DFT results

We ran HSEsol on LaFe₂C₂ (lanthanum iron carbide) (Fmmm, No. 69) and found that its atomic volume is 11.9 Å3/atom. We ran SCAN+rVV10 on Cs₂InP (cesium indium phosphide) (Amm2, No. 38) and found that its atomic volume is 40.7 Å3/atom. We ran HSE06 on Ca2Zn2SiGe (P-6m2) and found that its atomic volume is 21.7 Å3/atom. When InAl2N3 (Imm2) is calculated with PET-MAD-S 1.6 (machine-learned potential), the atomic volume is 11.9 Å3/atom.